At the r2SCAN with HSE06 band edges level, interstitial Zn in zinc beryllium oxide (Zn₃BeO₄) (Pmn2₁, #31) (remark: further charges may be stable) shows a transition level above valence band (+2/+1) of 3.26 eV, a transition level below conduction band (+2/+1) of 0.22 eV and a transition level below conduction band (+1/0) of 0.06 eV.

According to r2SCAN, the (001) surface of Hf2ZrN4 (Cmcm) (ending in half a plane of ZrN over N) has a tensile surface stress averaged over directions of -3.8 N/m.

According to r2SCAN, a (101̄0)-oriented BaYZn₃GaO₇ surface (P6₃mc, #186) (terminated by half a plane of O over BaYZn) has a filled surface states above valence top of 0.78 eV, an empty surface states below conduction bottom of 0.31 eV and a tensile surface stress averaged over directions of 0.1 N/m.

According to r2SCAN+rVV10 with HSE06 band edges, a substitutional vanadium impurity at the Mg site in ordered Mg₀.₅Zn₀.₅Se (Pmc2₁, #26) has an emission width at 300 K (hole capture at charge 0) of 0.38 eV.

According to r2SCAN, the (100) face of Ca-Hf-Rh compound CaHf₂Rh₃ (P4/mmm, #123) (terminated by half a plane of Rh over CaHf₂) has a work function of 3.60 eV.

At the HSE06 level, Mg on La's site in La3Au3Bi4 (I-43d) shows a transition level above valence band (0/-1) of 0.01 eV and a transition level below conduction band (0/-1) of 0.76 eV.

At the r2SCAN level, a (110)-oriented kiddcreekite Cu₆SnWS₈ surface (terminated by half a plane of Cu₄S₄ over Cu₂SnWS₄) shows an outer atoms move out from slab middle (Cu) of -0.42 Å.

At the r2SCAN with HSE06 band edges level, a S-site vacancy in chalcopyrite copper aluminum disulfide shows a zero phonon line (hole capture at charge -1) of 2.23 eV, a relaxation energy (hole capture at charge -1) of 0.31 eV, a mean phonon energy (hole capture at charge -1) of 31 meV, a lower bound on the Huang Rhys factor (hole capture at charge -1) of 10.2, a classical barrier to nonradiative capture (hole capture at charge -1) of 2.91 eV and an emission peak if radiative (hole capture at charge -1) of 1.91 eV.